## MnRu2CoGe2 (P3m1)
vdW-DF-cx results
electronic DOS in a window of about ±0.2 eV centered on the Fermi energy: 0.474 states/eV per atom
spin polarization near the Fermi level: 71.47 %
maximum spin magnetic moment on a single atom: 3.099 μ_B

## Zr4CN3 (Cmmm)
PBEsol results
electronic DOS in a window of about ±0.2 eV centered on the Fermi energy: 0.281 states/eV per atom